First-principles data

Q: What does LC-ωPBE-D3(BJ)/SMD//B3LYP-D4 give for the aqueous cleavage of the Si-O bond of Si(CH3)(OH)2-OSiH3 (a cluster model of a low-k organosilicate) by H2SO4 (3 further explicit waters, etchant at 1 mol/L, its parts already together, an alternative to the lowest path found, associative path) (remark: this method missed its lab check)?
A: The Gibbs energy barrier at 25 °C (largest rise from the reactants or any minimum reached first) is 83.8 kJ/mol.

Task: estimate the PBE0-D3(BJ)/SMD//B3LYP-D4 result for the Si–C cleavage reaction Si(OH)3–CH3 + 2 HF in water (cluster model of low-k OSG) (3 further explicit waters, etchant at 1 mol/L, its parts already together, an alternative to the lowest path found, dissociative path) (remark: this method missed its lab check; rough, as a constrained structure stands in for a saddle).
Answer: Gibbs energy barrier at 25 °C (largest rise from the reactants or any minimum reached first) 168.2 kJ/mol

Task: estimate the PBE0-D3(BJ)/SMD//B3LYP-D4 result for aq. H2O2 oxidation of Ga(OH)2(H2O)-PH2 (Ga-P bond, GaP cluster model) (extra explicit H2O: 3, etchant: 1 mol/L, reaction type: multistep oxidation) (remark: this method missed its lab check; the metal has fewer neighbors than in many solids, so may react far more easily than its film; the metal may hold too few waters; ωB97M-V's barriers on metals are below measured ones).
Answer: Gibbs energy barrier at 25 °C (largest rise from the reactants or any minimum reached first) 101.4 kJ/mol and log10 of the Eyring rate per bond in s⁻¹ (25 °C, 1 mol/L of etchant) -5.0

Task: estimate the ωB97M-V/SMD//B3LYP-D4 result for the aqueous cleavage of the Si-O bond of Si(OH)F2-OSiH3 (a cluster model of SiO2) by water (helped by acetic acid) (3 further explicit waters, etchant at 1 mol/L, associative path) (remark: this method missed its lab check).
Answer: Gibbs energy barrier at 25 °C (largest rise from the reactants or any minimum reached first) 39.6 kJ/mol, log10 of the Eyring rate per bond in s⁻¹ (25 °C, 1 mol/L of etchant) 5.8 and log10 of the second-order Eyring rate constant per bond in L mol⁻¹ s⁻¹ (25 °C, dilute limit) 5.8

Q: What does ωB97M-V/C-PCM//B3LYP-D4 give for the aqueous cleavage of the Si-O bond of Si(OH)F2-OSiH3 (a cluster model of SiO2) by water (helped by NH4⁺) (3 additional explicit water molecules, 1 M etchant, associative pathway, not the lowest path found) (remark: this method missed its lab check)?
A: The Gibbs energy barrier at 25 °C (largest rise from the reactants or any minimum reached first) is 59.3 kJ/mol.

Q: What does r²SCAN-D4/SMD//B3LYP-D4 give for the aqueous cleavage of the Si-O bond of Si(OH)3-OCH3 (a cluster model of deposited SiO2) by HF (3 additional explicit water molecules, 1 M etchant, associative pathway, not the lowest path found) (remark: this method missed its lab check)?
A: The Gibbs energy barrier at 25 °C (largest rise from the reactants or any minimum reached first) is 69.6 kJ/mol.

Task: estimate the ωB97M-V/SMD//B3LYP-D4 result for the aqueous reaction in which H2O2 oxidizes the germanium cluster model GeH(GeH3)F-H at its Ge–H bond (3 additional explicit water molecules, 1 M etchant, single-step oxidation, alternative to the lowest pathway found) (remark: this method missed its lab check; probably too high, as this functional overestimates saddles with a long O-O bond; ωB97M-V's barriers for Ge and SiGe are far above those from measured etch rates).
Answer: Gibbs energy barrier at 25 °C (largest rise from the reactants or any minimum reached first) 171.7 kJ/mol

Task: estimate the PBE0-D3(BJ)/SMD//B3LYP-D4 result for Si–Si bond breaking by F⁻ attack on Si(SiH3)2(OH)-SiH3 in water (cluster model for Si) (3 additional explicit water molecules, 1 M etchant, associative mechanism) (remark: this method missed its lab check).
Answer: Gibbs energy barrier at 25 °C (largest rise from the reactants or any minimum reached first) 77.1 kJ/mol and log10 of the Eyring rate per bond in s⁻¹ (25 °C, 1 mol/L of etchant) -0.7

Task: estimate the ωB97M-V/SMD//B3LYP-D4 result for the aqueous oxidation of the Si-Si bond of SiH2(OH)-Si(SiH3)(GeH3)2 (a cluster model of SiGe) by peracetic acid (extra explicit H2O: 3, etchant: 1 mol/L, reaction type: multistep oxidation) (remark: this method missed its lab check).
Answer: Gibbs energy barrier at 25 °C (largest rise from the reactants or any minimum reached first) 79.4 kJ/mol, log10 of the Eyring rate per bond in s⁻¹ (25 °C, 1 mol/L of etchant) -1.1 and log10 of the second-order Eyring rate constant per bond in L mol⁻¹ s⁻¹ (25 °C, dilute limit) -1.1

Q: What does ωB97M-V/C-PCM//B3LYP-D4 give for the aqueous Sc(OH)2(H2O)-NHSc(OH)2(H2O) + HF reaction (Sc–N cleavage, ScN cluster model) (3 added explicit waters, c(etchant) = 1 mol/L, via initial addition of the new group to the metal) (remark: this method missed its lab check; the metal has fewer neighbors than in many solids, so may react far more easily than its film; the metal may hold too few waters; ωB97M-V's barriers on metals are below measured ones; forms with a further bridge, which can be much lower, were left out)?
A: The Gibbs energy barrier at 25 °C (largest rise from the reactants or any minimum reached first) is 85.9 kJ/mol and the log10 of the Eyring rate per bond in s⁻¹ (25 °C, 1 mol/L of etchant) is -2.3.

Task: estimate the LC-ωPBE-D3(BJ)/SMD//B3LYP-D4 result for the aqueous cleavage of the Si-O bond of Si(CH2CH2CF3)(OH)2-OSiH3 (a cluster model of a low-k film or a silane's monolayer) by F⁻ (3 further explicit waters, etchant at 1 mol/L, associative path) (remark: this method missed its lab check).
Answer: Gibbs energy barrier at 25 °C (largest rise from the reactants or any minimum reached first) 76.2 kJ/mol and log10 of the Eyring rate per bond in s⁻¹ (25 °C, 1 mol/L of etchant) -0.6

Task: estimate the ωB97M-V/C-PCM//B3LYP-D4 result for the aqueous cleavage of the Si-O bond of SiF3-OSiH3 (a cluster model of SiO2) by acid hydrolysis with H3O⁺ (3 further explicit waters, etchant at 1 mol/L, associative path) (remark: this method missed its lab check; probably too high, as the hydronium must stay beside the bond).
Answer: Gibbs energy barrier at 25 °C (largest rise from the reactants or any minimum reached first) 93.6 kJ/mol and log10 of the Eyring rate per bond in s⁻¹ (25 °C, 1 mol/L of etchant) -3.6

Task: estimate the LC-ωPBE-D3(BJ)/SMD//B3LYP-D4 result for silicon–chlorine bond cleavage in SiCl2(OH)-Cl by HF under aqueous conditions (3 additional explicit water molecules, 1 M etchant, associative mechanism) (remark: this method missed its lab check).
Answer: Gibbs energy barrier at 25 °C (largest rise from the reactants or any minimum reached first) 49.7 kJ/mol and log10 of the Eyring rate per bond in s⁻¹ (25 °C, 1 mol/L of etchant) 4.1

Task: estimate the ωB97M-V/SMD//B3LYP-D4 result for the aqueous cleavage of the Si-O bond of Si(CH3)2F-OSiH3 (a cluster model of a low-k organosilicate) by H3PO4 (3 further explicit waters, etchant at 1 mol/L, associative path) (remark: this method missed its lab check).
Answer: Gibbs energy barrier at 25 °C (largest rise from the reactants or any minimum reached first) 89.8 kJ/mol, log10 of the Eyring rate per bond in s⁻¹ (25 °C, 1 mol/L of etchant) -2.9 and log10 of the second-order Eyring rate constant per bond in L mol⁻¹ s⁻¹ (25 °C, dilute limit) -2.9

Task: estimate the PBE0-D3(BJ)/SMD//B3LYP-D4 result for the aqueous cleavage of the Si-Si bond of SiH2(OH)-SiH2BH3⁻ (a cluster model of boron-doped silicon) by HF2⁻ (3 additional explicit water molecules, 1 M etchant, associative mechanism) (remark: this method missed its lab check; continuum solvation is poor at so high a charge).
Answer: Gibbs energy barrier at 25 °C (largest rise from the reactants or any minimum reached first) 129.3 kJ/mol and log10 of the Eyring rate per bond in s⁻¹ (25 °C, 1 mol/L of etchant) -9.9

Q: What does ωB97M-V/SMD//B3LYP-D4 give for aqueous-phase Ge–O bond scission by F⁻ in the GeF3-OSiH3 model cluster for the oxide of SiGe (3 additional explicit water molecules, 1 M etchant, associative pathway, not the lowest path found) (remark: this method missed its lab check; rough, as a constrained structure stands in for a saddle)?
A: The Gibbs energy barrier at 25 °C (largest rise from the reactants or any minimum reached first) is 41.2 kJ/mol.

Q: What does LC-ωPBE-D3(BJ)/SMD//B3LYP-D4 give for the aqueous-phase reaction of HF2⁻ with SiHF2-SiH3 (Si cluster model) that breaks the Si-Si bond (3 additional explicit water molecules, 1 M etchant, associative mechanism) (remark: this method missed its lab check)?
A: The Gibbs energy barrier at 25 °C (largest rise from the reactants or any minimum reached first) is 81.6 kJ/mol and the log10 of the Eyring rate per bond in s⁻¹ (25 °C, 1 mol/L of etchant) is -1.5.

Q: What does ωB97M-V/C-PCM//B3LYP-D4 give for aqueous-phase rupture of the Ge–O linkage in Ge(OH)2F-OSiH3, a cluster mimicking the oxide on SiGe, by the OH⁻ anion (3 additional explicit water molecules, 1 M etchant, associative mechanism) (remark: this method missed its lab check)?
A: The Gibbs energy barrier at 25 °C (largest rise from the reactants or any minimum reached first) is 51.8 kJ/mol and the log10 of the Eyring rate per bond in s⁻¹ (25 °C, 1 mol/L of etchant) is 3.7.

Task: estimate the PBE0-D3(BJ)/SMD//B3LYP-D4 result for the SiF3-OAs(OH)2 + H3PO4 reaction (aqueous, Si-O cleavage, As-doped oxide cluster model) (3 additional explicit water molecules, 1 M etchant, associative pathway, not the lowest path found) (remark: this method missed its lab check).
Answer: Gibbs energy barrier at 25 °C (largest rise from the reactants or any minimum reached first) 58.6 kJ/mol

Q: What does ωB97M-V/SMD//B3LYP-D4 give for the aqueous cleavage of the Si-O bond of SiF2-O in the ring SiF2O(SiH2O) (a cluster model of strained SiO2) by acid hydrolysis with H3O⁺ (3 additional explicit water molecules, 1 M etchant, associative mechanism) (remark: this method missed its lab check; rough, as its top isn't a saddle; probably too high, as the hydronium must stay beside the bond)?
A: The Gibbs energy barrier at 25 °C (largest rise from the reactants or any minimum reached first) is 37.3 kJ/mol, the log10 of the Eyring rate per bond in s⁻¹ (25 °C, 1 mol/L of etchant) is 6.3 and the log10 of the second-order Eyring rate constant per bond in L mol⁻¹ s⁻¹ (25 °C, dilute limit) is 6.3.

Task: estimate the ωB97M-V/SMD//B3LYP-D4 result for aq. H2O2 oxidation of SiH2(GeH3)-GeH3 (Si-Ge bond, SiGe cluster model) (3 additional explicit water molecules, 1 M etchant, single-step oxidation, alternative to the lowest pathway found) (remark: this method missed its lab check; ωB97M-V's barriers for Ge and SiGe are far above those from measured etch rates).
Answer: Gibbs energy barrier at 25 °C (largest rise from the reactants or any minimum reached first) 135.3 kJ/mol

Q: What does ωB97M-V/SMD//B3LYP-D4 give for the aqueous cleavage of the Si-O bond of Si(OSiH3)2(CH3)-OSiH3 (a cluster model of a low-k organosilicate) by water (helped by H2PO4⁻) (3 additional explicit water molecules, 1 M etchant, associative mechanism) (remark: this method missed its lab check)?
A: The Gibbs energy barrier at 25 °C (largest rise from the reactants or any minimum reached first) is 84.6 kJ/mol, the log10 of the Eyring rate per bond in s⁻¹ (25 °C, 1 mol/L of etchant) is -2.0 and the log10 of the second-order Eyring rate constant per bond in L mol⁻¹ s⁻¹ (25 °C, dilute limit) is -2.0.

Task: estimate the PBE0-D3(BJ)/SMD//B3LYP-D4 result for Ta-N bond breaking by aqueous H3PO4 etchant on surface-oxidized Ta nitride (surface cluster model TaO(OH)2-NHTaO(OH)2) (3 added explicit waters, c(etchant) = 1 mol/L, via initial addition of the new group to the metal) (remark: this method missed its lab check; the metal has fewer neighbors than in many solids, so may react far more easily than its film; the metal may hold too few waters; ωB97M-V's barriers on metals are below measured ones; forms with a further bridge, which can be much lower, were left out).
Answer: Gibbs energy barrier at 25 °C (largest rise from the reactants or any minimum reached first, even off the path) 60.6 kJ/mol and log10 of the Eyring rate per bond in s⁻¹ (25 °C, 1 mol/L of etchant) 2.2

Q: What does LC-ωPBE-D3(BJ)/SMD//B3LYP-D4 give for H3PO4-facilitated water attack on cluster-modeled SiCN (Si(NH2)3-N(CH3)2) with Si-N bond rupture in an aqueous medium (3 additional explicit water molecules, 1 M etchant, associative mechanism) (remark: this method missed its lab check; probably overstates the barrier, as another protonated group would leave first; ωB97M-V's Si-N barriers are far below those from measured etch rates)?
A: The Gibbs energy barrier at 25 °C (largest rise from the reactants or any minimum reached first, even off the path) is 85.3 kJ/mol and the log10 of the Eyring rate per bond in s⁻¹ (25 °C, 1 mol/L of etchant) is -2.2.